First-principles data

## cubic OsVSb (F$\bar{4}$3m)
DFT-PBEsol results
wavenumber of the lowest-lying optical phonon at the Brillouin zone centre (negative if imaginary): 191.7 1/cm